Computed values

With B3LYP-D4/C-PCM, we obtain for the fifth transition state in the aqueous cleavage of the Si-N bond of Si(NHSiH3)2F-NHSiH3 (a cluster model of silicon nitride) by water (helped by H2SO4) (3 further explicit waters, etchant at 1 mol/L, its parts already together, associative path; at this point: Si-O breaks) a r(Si–N_leaving) of 1.743 Å and an abs(ν_imag) of 50 1/cm. With B3LYP-D4/C-PCM, we obtain for the second transition state in the aqueous cleavage of the Si-N bond of Si(NH2)2F-NHSiH3 (a cluster model of silicon nitride) by water (4 further explicit waters, in pure water, associative path; at this point: H transfer) a r(Si–N_leaving) of 1.727 Å and an abs(ν_imag) of 901 1/cm. Calculations on the fourth transition state in the aqueous cleavage of the Si-N bond of SiF3-N(SiH3)2 (a cluster model of silicon nitride) by water (helped by NH4⁺) (3 further explicit waters, etchant at 1 mol/L, associative path; at this point: Si-N breaks) with B3LYP-D4/C-PCM yield a r(Si–N_leaving) of 2.341 Å and an abs(ν_imag) of 179 1/cm. Calculations on the first transition state in the aqueous cleavage of the Si-N bond of Si(OH)3-NHSi(OH)3 (a cluster model of silicon nitride) by F⁻ (3 further explicit waters, etchant at 1 mol/L, associative path; at this point: Si-F forms) with B3LYP-D4/C-PCM yield a r(Si–N_leaving) of 1.719 Å, an abs(ν_imag) of 168 1/cm, a length of the forming Si–F bond of 2.197 Å and a bond angle between the attacking and departing groups of 85 °. With B3LYP-D4/C-PCM, we obtain for the second transition state in the aqueous cleavage of the Si-N bond of SiCl(OH)2-NHSiH3 (a cluster model of nitride with leftover Cl) by HF (3 further explicit waters, etchant at 1 mol/L, associative path; at this point: H transfer) a r(Si–N_leaving) of 1.791 Å and an abs(ν_imag) of 928 1/cm. With ωB97X-D3(BJ), we obtain for the product complex of the gas-phase reaction Si(CH3)2(N(CH3)2)2 + Si(NH2)(OSiH3)3 → Si(CH3)2(N(CH3)2)(NHSi(OSiH3)3) + HN(CH3)2 (singlet; second reactant: a molecular model of an amino group on oxide; surface modeled: silicon oxynitride) a r_Si–N (bond cleaved in the reaction) of 4.23 Å, a bond order (Mayer) of the Si–N bond broken on going from reactants to products of 0.00, a r_H–N (bond cleaved in the reaction) of 3.57 Å, a bond order (Mayer) of the H–N bond broken on going from reactants to products of 0.00, a distance between the Si and N atoms that become bonded in the reaction of 1.72 Å and a MBO(Si–N) for the bond formed during the reaction of 1.10. Calculations on the first intermediate in the aqueous cleavage of the Si-N bond of SiH2(NH2)-NHSiH3 (a cluster model of hydrogen-rich nitride or polysilazane) by HF with H3O⁺ (3 further explicit waters, etchant at 1 mol/L, its parts already together, associative path; at this point: adduct) with B3LYP-D4/C-PCM yield a r(Si–N_leaving) of 1.743 Å, a new-bond length d(Si–O) of 1.985 Å and an angle between the newly bound group and the leaving group at the reaction center of 87 °. With B3LYP-D4/C-PCM, we obtain for the second transition state in the aqueous cleavage of the Si-N bond of Si(NHSiH3)3-NH2 (a cluster model of silicon nitride) by water (helped by H2PO4⁻) (3 further explicit waters, etchant at 1 mol/L, associative path; at this point: Si-N breaks) a r(Si–N_leaving) of 2.545 Å and an abs(ν_imag) of 104 1/cm.